Chevrel-phase UMo6S8(11-20) surface by RPBE -> adsorption energy of CO by RPBE -0.99 eV
Mg2PdAu5Zn2Al2(01-14) surface in P-3m1, slab: large by RPBE -> adsorption energy of CO by RPBE -0.41 eV
K2Ag3Au7(011) surface in Imm2 by RPBE (remark: relaxed again to a volume 8% larger than its try's) -> adsorption energy of CO by RPBE -0.36 eV
Rb2Hf4Zr2C3O6(100) surface in P2_1/c, slab: large by RPBE -> adsorption energy of CO by RPBE -0.18 eV
CaY7Si8Te24(0001) surface in R3 by RPBE (remark: relaxed again to a c axis 14% longer than its try's) -> adsorption energy of CO by RPBE -0.01 eV, adsorption energy of COOH by RPBE -0.17 eV, adsorption energy of CO less that of COOH by RPBE 0.16 eV
MnAg3Sn4 in P-3m1, (10-10) surface by RPBE -> adsorption energy of CO by RPBE -0.59 eV
Ba2PdGaSi2 in Pmm2 by RPBE -> adsorption energy of CO by RPBE -1.09 eV
YbHg2In(110) surface in Fm-3m by RPBE (remark: relaxed again to a volume 14% larger than its try's) -> adsorption energy of CO by RPBE -0.43 eV
CuTe in P4/nmm, (001) surface by RPBE -> adsorption energy of CO by RPBE -0.02 eV, adsorption energy of COOH by RPBE 0.82 eV, adsorption energy of CO less that of COOH by RPBE -0.84 eV
Y2ScS4 in I4/mmm, (100) surface by RPBE -> adsorption energy of CO by RPBE -0.44 eV
Pt2GaSi in P2_1/m, slab: large by RPBE -> adsorption energy of CO by RPBE -0.46 eV
La2AgPd5S8(001) surface in Pmmm by RPBE (remark: relaxed again to a volume 8% larger than its try's) -> adsorption energy of CO by RPBE -0.25 eV
Pt8AlSnGe6(011) surface in Pm, slab: large by RPBE -> adsorption energy of CO by RPBE -0.72 eV
LaPd6ThSe4S4(211) surface in P23 by RPBE -> adsorption energy of CO by RPBE -0.99 eV
NiCuSb2(102) surface in Pmma by RPBE -> adsorption energy of CO by RPBE -0.82 eV